Calculated properties

r2SCAN gives the point defect Re(Si) in diamond cubic Si (defect charge of -1) a Re–Si distance to the 4 nearest Si neighbors of 2.34 angstrom and a radial force constant kr between Re and each of its 4 nearest Si neighbours of 12.3 eV/Å².